First-principles data

Calculations on the (211) facet of MnSi$_{2}$ in I4/mmm, no. 139 with DFT (PBEsol) yield a WF of 4.8 eV.
Calculations on the (0001) facet of Tl$_{4}$Zr$_{2}$Sc$_{2}$C$_{3}$ in P-3m1, no. 164 with DFT (r2SCAN) yield a WF of 4.0 eV.
Calculations on the (0001) surface of FePd2 in P-3m1 with DFT (r2SCAN) yield a WF of 4.6 eV.
With DFT (r2SCAN), we obtain for the (10-1) facet of Ga$_{2}$Ta$_{6}$Ge$_{9}$As in C2, no. 5 a WF of 4.3 eV.
Calculations on the (112) facet of AlPdCaSi$_{2}$ in I-4m2, no. 119 with DFT (r2SCAN) yield a WF of 4.3 eV.
With r2SCAN+rVV10, we obtain for the (10-11) facet of Al$_{3}$C in R-3m, no. 166 a WF of 3.9 eV.
Calculations on the (010) facet of Ag$_{9}$Mg$_{5}$ in Cm, no. 8 with DFT (LDA) yield a WF of 4.2 eV.
Calculations on the (041) surface of Y3Ni2Si3 in Cmcm (no spin) with DFT (r2SCAN) yield a WF of 3.1 eV.
Calculations on the (110) surface of NdMgSi2 in I41/amd with DFT (r2SCAN) yield a WF of 3.8 eV.
With DFT (r2SCAN), we obtain for the (10-11) facet of InHf$_{2}$N in P6$_{3}$/mmc, no. 194 a WF of 3.9 eV.
With DFT (r2SCAN), we obtain for the (001) facet of Mo$_{12}$C in P4/nmm, no. 129 a WF of 4.2 eV.
With DFT (r2SCAN), we obtain for the (201) facet of GaMo$_{3}$Si$_{5}$ in C2, no. 5 a WF of 4.5 eV.
Calculations on the (310) facet of Zr$_{8}$ZnN$_{4}$ in I4/m, no. 87 with DFT (r2SCAN) yield a WF of 3.6 eV.
Calculations on the (100) facet of Bi$_{3}$PbIn$_{4}$ in I4/mcm, no. 140 with r2SCAN+rVV10 yield a WF of 4.0 eV.
With DFT (r2SCAN), we obtain for the (0001) facet of Ga$_{2}$V$_{3}$N$_{2}$ in P-6m2, no. 187 a WF of 4.5 eV.
Calculations on the (111) facet of AlZrHfSc in Pmmm, no. 47 with DFT (r2SCAN) yield a WF of 4.0 eV.
Calculations on the (113) facet of BePt$_{5}$Ta in P4/mmm, no. 123 with DFT (r2SCAN) yield a WF of 5.2 eV.
Calculations on the (001) facet of Sc$_{3}$Sb$_{2}$ in P4/nmm, no. 129 with DFT (r2SCAN) yield a WF of 4.2 eV.
With DFT (PBEsol), we obtain for the (001) facet of MgB$_{2}$C$_{2}$ in Cmce, no. 64 a WF of 3.8 eV.
Calculations on the (10-12) facet of Co$_{5}$W in P6$_{3}$/mmc, no. 194 with DFT (r2SCAN) yield a WF of 4.8 eV.
With DFT (LDA), we obtain for the (111) facet of AlGaTiGe in P4/nmm, no. 129 a WF of 4.4 eV.
With r2SCAN+rVV10, we obtain for the (101) facet of MgSb$_{2}$ in Immm, no. 71 a WF of 4.0 eV.
With r2SCAN+rVV10, we obtain for the (112) facet of HgAgTh$_{4}$ in I422, no. 97 a WF of 3.5 eV.
Calculations on the (101) facet of In$_{3}$Cu$_{3}$Pd$_{4}$Ni$_{2}$ in I4/mmm, no. 139 (NM calculation) with DFT (r2SCAN) yield a WF of 4.5 eV.
With DFT (r2SCAN), we obtain for the (310) facet of Sc$_{5}$ON$_{4}$ in I4/m, no. 87 a WF of 2.0 eV.
Calculations on the (331) surface of TaNbRe2 in Fm-3m with DFT (PBEsol) yield a WF of 4.4 eV.
Calculations on the (211) surface of AgAl2 in Fm-3m with DFT (r2SCAN) yield a WF of 4.1 eV.
With DFT (r2SCAN), we obtain for the (0001) facet of PdRu$_{2}$ in P-3m1, no. 164 a WF of 5.0 eV.
With DFT (r2SCAN), we obtain for the (02-21) surface of Zr2W3Re in R-3m a WF of 4.1 eV.
With DFT (r2SCAN), we obtain for the (010) facet of Ti$_{2}$HfN$_{2}$ in Immm, no. 71 a WF of 3.1 eV.
With DFT (r2SCAN), we obtain for the (0001) facet of Zr$_{2}$RhTe$_{6}$ in P-3m1, no. 164 a WF of 5.0 eV.
Calculations on the (111) facet of Ni$_{9}$As$_{8}$ in Fm-3m, no. 225 (NM calculation) with r2SCAN+rVV10 yield a WF of 4.5 eV.